First-principles data

Calculations on a surface Hf atom (bonded to 6 O, and to Cl of the adsorbate; 0.9 Å below the adsorbate-free surface's top heavy atom) beside the adsorbed product of the step MoO2Cl2 → MoO2Cl* + Cl* on bare monoclinic HfO2(-111) (coverage 0.76 per nm²) with r2SCAN+rVV10 (remark: the product may have lower forms) yield a length of the shortest hafnium–oxygen bond of 2.03 angstrom, a maximum bond distance r_max(Hf–O) of 2.38 angstrom and a surface–adsorbate Hf–Cl bond length of 2.94 angstrom.